Formula	Space group	System	Theory	Remark	Result
itsiite (Ba2CaSi4B2O14)	-	-	PBE0	-	calculated electronic band gap 7.4 eV
low-temperature tetragonal La2NiO4	-	neutral O vacancy (V(O)), O-rich	DFT (r2SCAN)	-	E_f 4.6 eV
Nb6Sn5	Immm, no. 71	-	DFT (r2SCAN)	-	volume per atom 20 Å3/atom
Fe7Ga	I4/mmm, no. 139	(001) slab	DFT (r2SCAN)	-	r2SCAN-calculated fluorine adsorption energy ΔE_F -1.426 eV
Cu16Fe7InSn8Se32	I-42m, no. 121	-	DFT (r2SCAN)	the magnetic order is undecided	largest local moment 3.27 μB; saturation magnetisation μ_0M_s 0.03 T; Fermi-level spin polarization magnitude 1 %; energy advantage of parallel spin alignment over the best alternative arrangement -12 meV per magnetic atom
V2O3	Ibca, no. 73	(111) slab, on: cation	r2SCAN+U	-	E_ads (CO, metal/metalloid ion site) -0.73 eV
CuCdAlS3	C222, no. 21	-	hybrid DFT (HSE06)	-	volume per atom 21 Å3/atom
BiCu8In7Se8S8	C2, no. 5	-	r2SCANh	-	ΔH_f -0.6 eV per atom
ErPt5	P6/mmm, no. 191	-	DFT (r2SCAN)	-	ρ 17.68 g/cm^3; signed distance to the hull of all other phases (positive above) 41 meV/atom; density of states at the Fermi energy 0.66 per eV per atom
SrBiO2Cl	Cmcm, no. 63	(010) slab	band alignment in G0W0 (on r2SCAN's bands)	-	IP (G0W0) 7.31 eV; electron affinity χ of the lowest-energy surface from G_0W_0 2.01 eV
ZnBeTe2	P-4m2	-	hybrid DFT (HSE06)	-	net spin moment 0.0 μB/atom
PbSe3	P21/m	-	r2SCAN+rVV10	-	volume per atom 29 Å3/atom
In5As3Se3	Cm, no. 8	neutral Se vacancy (V(Se))	DFT (r2SCAN)	-	vacancy-induced change in total magnetic moment 0.00 μB
TmPdSn	Pnma, no. 62	-	DFT (r2SCAN)	4f moments left out	net spin moment 0.0 μB/atom
half-Heusler LuPdBi	F-43m	(331) surface	r2SCAN+rVV10	-	E_surf 1.5 J/m²
ordered Ga1.75Al0.25O3	P-1, no. 2	-	r2SCANh	-	calculated band gap in the presence of spin-orbit coupling 4.24 eV; ρ 5.73 g/cm^3; signed distance to the hull of all other phases (positive above) 2 meV/atom
Hf3GeN	Cmcm, no. 63	-	r2SCAN, at 300 K with vibrations	-	vibrationally corrected r²SCAN volume at 300 K 16.25 Å3/atom
AgCuF3	P2_1/c, no. 14	(010) slab	r2SCAN+U+rVV10	-	E_surf 0.6 J/m²
Co3Ni4	I4/mmm, no. 139	-	DFT (r2SCAN)	-	elongation of the equilibrium morphology 1; particle flatness (Wulff model) 1; surface energy weighted by Wulff facet area fractions 2.36 J/m²; nanoparticle formation energy (size 5 nm) 0.198 eV per atom; particle sphericity from the Wulff construction 0.94
Y2MoO6	C2/c	neutral Mo vacancy	DFT (r2SCAN)	-	vacancy-induced change in total magnetic moment 0.00 μB
MgRhZn2	Fm-3m, no. 225	-	DFT (r2SCAN)	-	volume per atom 14 Å3/atom
Ra4Ge2O	P21/m	-	DFT (r2SCAN)	-	ρ 6.58 g/cm^3; signed distance to the hull of all other phases (positive above) 90 meV/atom; cohesive energy 3.36 eV per atom; density of states at the Fermi energy 0.18 per eV per atom
Mg2Ga2S5	P-3m1	-	the study of doping limits (r2SCAN+rVV10, against HSE06's band edges)	-	n-type dopability limit below the conduction-band minimum (CBM) 0.48 eV; lowest Fermi level attainable by p-type doping, referenced to the VBM 0.57 eV
Y2CrSbO7	Imma, no. 74	-	hybrid DFT (HSE06)	-	calculated electronic band gap 3.5 eV
CuMg2InSe4	Pmn2_1, no. 31	-	hybrid DFT (HSE06)	-	calculated electronic band gap 1.9 eV
Pr2GaAl2Ge	Pmm2, no. 25	-	r2SCAN+rVV10	-	ΔH_f -0.7 eV per atom
Ti6Rh7Ga16	Fm-3m, no. 225	(111) slab	DFT (r2SCAN)	-	E_surf 1.5 J/m²
SrAl2O4	P2_1, no. 4	K interstitial (K(i))	a hydrogen-like model (on r2SCAN's band mass)	a hydrogen-like estimate	donor level below the CBM 0.08 eV; ionization energy of the deepest defect level, measured from the nearer band edge 0.08 eV
Pb2Sb2Te5	P-3m1, no. 164	-	r2SCAN+rVV10	-	G 23 GPa; elastic modulus (E) 56 GPa
KBi4Cu3W8O32	P-1, no. 2	(013) slab	DFT (r2SCAN)	-	E_surf 0.4 J/m²
V2Cr2C3	Cmcm, no. 63	-	DFT (r2SCAN)	-	G 156 GPa; elastic modulus (E) 383 GPa
ScHf5N6	C2/m, no. 12	-	DFT (r2SCAN)	100% if the elements aren't told apart	Wulff area fraction of the main facet family 67 %